compound  space group  case  functional  tensile surface stress averaged over directions [N/m]
Ba6Pd2Ag  P-31m  (10-11) surface, ending in Ba over Ba and Pd  DFT (r2SCAN)  0.2
PtSiY  #62  (101) surface, Y2PtSi termination above Pt  DFT (r2SCAN)  1.0
In2S2Te  #109  (110) surface, In termination above half a layer of S and Te  r2SCAN+rVV10  0.0
Heusler Co2SnTi  #225  (111) surface, half a layer of Ti termination above Co  DFT (r2SCAN)  0.1
BPt4  #166  (10-11) surface, 2 Pt termination above B  DFT (r2SCAN)  1.6
Pd3Ti2  #63  (001) surface, Pd3Ti2 termination above Pd3Ti2  DFT (r2SCAN)  1.8
BBaPd4  #62  (100) surface, Ba termination above 2 Pd  DFT (r2SCAN)  1.1
C  #227  (111) surface, C termination above C  DFT (r2SCAN)  0.7
B1 SSc  -  (100) surface, SSc termination above SSc  DFT (r2SCAN)  2.1
CaNiSi2  #63  (110) surface, Ca termination above Si  DFT (r2SCAN)  1.1
triclinic EuMo6S8  -  (001) surface, half a layer of Eu termination above S  DFT (r2SCAN)  -1.5
BaIn2Te2S2  Cccm  (010) surface, ending in half a plane of Ba over S  r2SCAN+rVV10  -0.2